B migration along Si²⁺-O-Si⁴⁺ at the Si(001)/SiO2 interface in charge state +1 (model B, across site 21, Si-O-Si angle 150°); HSE; formation energy (references: atom in bulk crystalline Si, host with the same charge): 1.54 eV; energy difference for the hop (final minus initial): 0.199 eV; migration energy: 1.66 eV
B-on-Si substitution with 4 Ti and 4 Si neighbours in the film of the a-Ti0.50Si0.50-on-Si contact (site 2, sample 3); PET-MAD (a learned potential, unrelaxed); E_seg relative to the bulk: -0.48 eV
a Σ27(115) grain boundary in Co with H in hole 1 and H in hole 3 and P for its tight atom; r2SCAN (VASP); energy of segregation per defect: -0.275 eV; EGB: 0.329 J m-2
Se-on-Si substitution with 5 Ti and 2 Si neighbours in the film of the a-Ti0.50Si0.50-on-Si contact (site 4, sample 10); r2SCAN (VASP, relaxed); E_seg relative to the bulk: -1.93 eV; change in electron Schottky barrier height: -0.00371 eV; ΔV (doped − undoped): -2.27 Å3
chemisorbed oxygen on Pt(111) with -3% lattice strain; BEEF-vdW (Quantum ESPRESSO); adsorption energy E_ads of O at 1/4 monolayer: -0.743 eV; incremental adsorption energy of O from 1/4 to 1/2 ML coverage: -0.0526 eV; work function change at 1/4 ML: 0.19 eV; vertical vibrational frequency of oxygen at a coverage of 1/4 monolayer: 467 1/cm
tungsten (110) surface with adsorbed O from an O2 exposure of 3 × 10⁻⁶ Torr·s at 350 K; r2SCAN (VASP); differential O adsorption energy at the final coverage: -4.31 eV; average O adsorption energy: -4.26 eV
Σ19(116) Mo grain boundary with S at interstitial sites 1 and 3; PET-MAD (a learned potential); energy of segregation per defect: -2.53 eV; EGB: -0.772 J m-2; excess volume: 0.767 Å
Σ13(134) iridium grain boundary with S substituted at the spacious site, Si substituted at the compressed site and one H atom in each of interstitial voids 2 and 3; r²SCAN; energy of segregation per defect: -0.929 eV; EGB: 0.271 J m-2; excess volume: 1.20 Å; specific GB resistivity γ: 1.061 fΩ m²
Si-site Al at the junction of amorphous Ti0.62Si0.38 with Si (sample no. 2, layer 1, site no. 2, local environment: 3 Ti, 4 Si); HSE06 with spin–orbit coupling; E_seg relative to the bulk: -1.94 eV; change in electron Schottky barrier height: 0.163 eV
a Σ17(410) grain boundary in Cu with C in hole 2 and C for its roomy atom and S for its tight atom; LDA (Quantum ESPRESSO, on a learned potential's structure); energy of segregation per defect: -1.24 eV; EGB: -1.24 J m-2
Si jump around site 28 (Si-O-Si bond angles of 148° and 148°) along O-Si⁴⁺-O in Si(001)/SiO2 interface model A; PET-MAD (a learned potential); energy difference for the hop (final minus initial): -0.436 eV; migration energy: 0.796 eV
Si²⁺–O–Si⁴⁺ migration pathway for S across bridge #15 (142° angle at O) at the model A Si(001)–SiO2 interface; r2SCAN (CP2K, relaxed); energy difference for the hop (final minus initial): 0.409 eV; migration energy: 0.911 eV
a (10-12) grain boundary in Ru with O in hole 1; PET-MAD (a learned potential); energy of segregation per defect: -1.70 eV; EGB: -0.844 J m-2; excess volume: 0.498 Å
(20-21) grain boundary in ruthenium doped substitutionally with sulfur at the site of small local atomic volume; LDA (CP2K, unrelaxed, basis: double-ζ polarised); specific GB resistivity γ: 0.7162 fΩ m²
gallium migrating through the Si⁰-Si³⁺-O linkage (entry 2, Si-Si distance 2.30 Å, Si-O-Si bond angle 121°) in model E of the SiO2/Si(110) interface with total charge +1; PET-MAD (a learned potential); formation energy (references: atom in bulk crystalline Si, host with the same charge): 0.632 eV; migration energy: 0.37 eV
As for Si in plane 3 (site 1, with 3 Ge and 1 Si as neighbours) at a contact of amorphous Ti0.50(Si,Ge)0.50 on Si0.5Ge0.5, sample 7; a tunnelling model on r2SCAN (VASP, relaxed); decimal logarithm of the specific contact resistivity in ohm cm²: -9.51